First-principles data

Calculations on gaseous Ni(MeCp)(OH) (name: hydroxo(methylcyclopentadienyl)nickel) with G0W0@ωB97X-D3(BJ)//ωB97X-D3(BJ) (remark: not checked against measurements) yield a binding energy of occupied level 19 (counted from the highest, with levels of like energy grouped) of 14.1 eV, a binding energy of occupied level 20 (counted from the highest, with levels of like energy grouped) of 14.6 eV, a binding energy of occupied level 21 (counted from the highest, with levels of like energy grouped) of 14.9 eV, a binding energy of occupied level 22 (counted from the highest, with levels of like energy grouped) of 14.9 eV, a binding energy of occupied level 23 (counted from the highest, with levels of like energy grouped) of 15.6 eV and a binding energy of occupied level 24 (counted from the highest, with levels of like energy grouped) of 15.8 eV.

With G0W0@ωB97X-D3(BJ)//ωB97X-D3(BJ), we obtain for gaseous MoCl2(OMe) (name: dichloro(methoxo)molybdenum) (remark: not checked against measurements) a binding energy of occupied level 19 (counted from the highest, with levels of like energy grouped) of 22.9 eV, a binding energy of occupied level 20 (counted from the highest, with levels of like energy grouped) of 24.4 eV and a binding energy of occupied level 21 (counted from the highest, with levels of like energy grouped) of 31.2 eV.